Simulation summary

## amorphous InGaZnO4 with a low mass density of 5.53 g cm⁻³, O atom (bonded to 1 In, 1 Ga and 1 Zn; 2.64 Å from the defect) at an O vacancy (charge +2; the missing O was bonded to 2 In, 1 Ga and 1 Zn; nearest metals Ga at 2.0 Å, Zn at 2.0 Å, In at 2.2 Å, In at 2.7 Å and In at 2.8 Å)
DFT (r2SCAN) results
remark: not checked against measurements; a learned potential made the glass; without the cell's charged background, about 0.2 eV higher per unit of positive charge; with the core hole its sign may differ
O 1s XPS binding energy shift (initial-state approximation) referenced to the mean of all O sites in the defect-free film: 0.46 eV
O 1s binding energy shift in the initial-state approximation, relative to the same atom without the defect: 0.15 eV

## amorphous In-Ga-Zn-O (In:Ga:Zn = 2:3:1), O atom (bonded to 1 In and 2 Ga; 3.06 Å from the defect) at an O vacancy (charge +2; the missing O was bonded to 2 Ga and 1 Zn; nearest metals Zn at 1.6 Å, Ga at 2.4 Å, Ga at 2.7 Å, Zn at 3.5 Å and Ga at 3.5 Å)
DFT (r2SCAN) results
remark: not checked against measurements; a learned potential made the glass; without the cell's charged background, about 0.2 eV higher per unit of positive charge; with the core hole its sign may differ
O 1s XPS binding energy shift (initial-state approximation) referenced to the mean of all O sites in the defect-free film: 0.04 eV
O 1s binding energy shift in the initial-state approximation, relative to the same atom without the defect: 0.54 eV

## amorphous In-Ga-Zn-O (In:Ga:Zn = 1:1:2), O atom (bonded to 1 In and 2 Ga; 2.92 Å from the defect) at an O vacancy (charge 0; the missing O was bonded to 1 Ga and 2 Zn; nearest metals Ga at 1.5 Å, Zn at 1.6 Å, Zn at 2.0 Å, Zn at 3.5 Å and Zn at 3.6 Å)
DFT (r2SCAN) results
remark: not checked against measurements; a learned potential made the glass; with the core hole its sign may differ
O 1s XPS binding energy shift (initial-state approximation) referenced to the mean of all O sites in the defect-free film: -0.14 eV
O 1s binding energy shift in the initial-state approximation, relative to the same atom without the defect: -0.15 eV

## amorphous In-Ga-Zn oxide (In:Ga:Zn = 1:3:2), O atom (bonded to 1 In, 1 Ga and 2 Zn; 2.92 Å from the defect) at interstitial H (charge -1; as H on metal; nearest metals Zn at 1.7 Å, In at 1.8 Å, Ga at 2.8 Å, In at 3.2 Å and Zn at 3.2 Å)
DFT (r2SCAN) results
remark: not checked against measurements; a learned potential made the glass; the structure isn't a minimum in HSE06; usually not the lowest form at this charge; without the cell's charged background, about 0.2 eV higher per unit of positive charge; with the core hole its sign may differ
O 1s XPS binding energy shift (initial-state approximation) referenced to the mean of all O sites in the defect-free film: 0.70 eV
O 1s binding energy shift in the initial-state approximation, relative to the same atom without the defect: 0.11 eV

## amorphous oxide of In and Zn in the atomic ratio 1:1, O atom (bonded to 1 In and 2 Zn; 3.16 Å from the defect) at an O vacancy holding one H (charge +1; as H on metal; the missing O was bonded to 1 In and 3 Zn; nearest metals Zn at 1.9 Å, In at 1.9 Å, Zn at 2.1 Å, Zn at 2.6 Å and Zn at 3.3 Å)
DFT (r2SCAN) results
remark: not checked against measurements; a learned potential made the glass; without the cell's charged background, about 0.2 eV higher per unit of positive charge; with the core hole its sign may differ
O 1s XPS binding energy shift (initial-state approximation) referenced to the mean of all O sites in the defect-free film: -0.13 eV
O 1s binding energy shift in the initial-state approximation, relative to the same atom without the defect: 0.05 eV

## amorphous In-Ga-Zn-O (In:Ga:Zn = 3:1:2), O atom (bonded to 2 In and 1 Ga; to 3 In and 1 Ga without the defect; 2.90 Å from the defect) at an O vacancy holding one H (charge +1; as H on metal; the missing O was bonded to 2 In, 1 Ga and 1 Zn; nearest metals Zn at 1.8 Å, In at 2.0 Å, In at 2.1 Å, Ga at 2.8 Å and Ga at 3.5 Å)
DFT (r2SCAN) results
remark: not checked against measurements; a learned potential made the glass; without the cell's charged background, about 0.2 eV higher per unit of positive charge; with the core hole its sign may differ
O 1s XPS binding energy shift (initial-state approximation) referenced to the mean of all O sites in the defect-free film: -0.33 eV
O 1s binding energy shift in the initial-state approximation, relative to the same atom without the defect: -0.09 eV

## Ga2O3 with an amorphous structure, O atom (bonded to 3 Ga; 2.39 Å from the defect) at an O vacancy holding one H (charge -1; as H on metal; the missing O was bonded to 3 Ga; nearest metals Ga at 1.1 Å, Ga at 1.6 Å, Ga at 2.5 Å, Ga at 3.1 Å and Ga at 3.4 Å)
DFT (r2SCAN) results
remark: not checked against measurements; a learned potential made the glass; metals trap two of the electrons, and in HSE06 such forms are almost never as stable as charge +1; without the cell's charged background, about 0.2 eV higher per unit of positive charge; with the core hole its sign may differ
O 1s XPS binding energy shift (initial-state approximation) referenced to the mean of all O sites in the defect-free film: 0.07 eV
O 1s binding energy shift in the initial-state approximation, relative to the same atom without the defect: 0.20 eV

## In2O3 with an amorphous structure, O atom (bonded to 3 In; 2.65 Å from the defect) at an O vacancy holding one H (charge -1; as H on metal; the missing O was bonded to 3 In; nearest metals In at 1.8 Å, In at 1.9 Å, In at 2.2 Å, In at 3.5 Å and In at 3.5 Å)
DFT (r2SCAN) results
remark: not checked against measurements; a learned potential made the glass; it may ionize in a larger cell; metals trap two of the electrons, and in HSE06 such forms are almost never as stable as charge +1; without the cell's charged background, about 0.2 eV higher per unit of positive charge; with the core hole its sign may differ
O 1s XPS binding energy shift (initial-state approximation) referenced to the mean of all O sites in the defect-free film: -0.07 eV
O 1s binding energy shift in the initial-state approximation, relative to the same atom without the defect: 0.07 eV